Computed values

With r2SCAN, we obtain for monoclinic LaYRh (space group P2_1/c, monoclinic) a Bader volume averaged over La sites of 28.8 Å^3, a Bader volume averaged over Y sites of 23.4 Å^3 and a Bader volume averaged over Rh sites of 38.9 Å^3.